First-principles data

r2SCAN+rVV10 predicts that tetragonal (P42/nmc) Hf0.5Zr0.5O2 with Gd on 6.25% of the cation sites and compensating vacancies on 1.56% of the O sites (clamped to the polar phase's (111) plane at +1% biaxial strain, in its own lowest orientation, one quasi-random Hf15Zr15Gd2O63 cell) (remark: the tetragonal cell is distorted, and is tetragonal only on average) has a Born effective charge Z* of Gd (average) of 4.03 e, a Born effective charge Z* of Hf (average) of 5.20 e, a Born effective charge Z* of Zr (average) of 5.38 e and a Born effective charge Z* of O (average) of -2.65 e. r2SCAN+rVV10 predicts that polar orthorhombic (Pca21) HfO2 with Gd on 6.25% of the cation sites and compensating vacancies on 1.56% of the O sites ((001) film, biaxial strain ε = +2%, one quasi-random cation arrangement in a Hf30Gd2O63 cell) has a Born effective charge Z* of Gd (average) of 3.99 e, a Born effective charge Z* of Hf (average) of 5.17 e and a Born effective charge Z* of O (average) of -2.59 e. r2SCAN+rVV10 predicts that polar orthorhombic (Pca21) ZrO2 with Gd on 6.25% of the cation sites and compensating vacancies on 1.56% of the O sites ((001) film, biaxial strain ε = -3%, one quasi-random cation arrangement in a Zr30Gd2O63 cell) has a Born effective charge Z* of Gd (average) of 4.09 e, a Born effective charge Z* of Zr (average) of 5.37 e and a Born effective charge Z* of O (average) of -2.68 e.